We ran HSE06 hybrid DFT on a (21-30) slab of hexagonal CdTe (terminated by CdTe over CdTe, from the bulk band edges) and found that its EA is 4.10 eV. In experiments on CdTe (F-43m), the electron affinity is 4.4 eV (approximate value).
We ran r2SCAN+rVV10 on a (001) slab of tetragonal intermetallic CaLaBi6 [P4/mmm] (terminated by half a plane of CaBi over 2 Bi) and found that its isotropic part of the surface stress tensor (positive for tension) is 0.3 N/m.
When a selenium-on-cadmium antisite defect (Se_Cd) in tetragonal ordered Cd0.5Zn0.5Se [I-42d] is calculated with r2SCAN+rVV10 with HSE06 band edges, the (−/2−) thermodynamic transition level above the valence band edge is 1.72 eV and the (−/2−) thermodynamic transition level below the conduction band edge is 0.18 eV.
When a (10-12) slab of trigonal terbium aluminum chloride (TbAl3Cl12) [P3112] (terminated by Cl over Cl and 2 Cl, from the bulk band edges) is calculated with r2SCAN+rVV10 (remark: 4f levels left out), the ionization energy is 8.23 eV.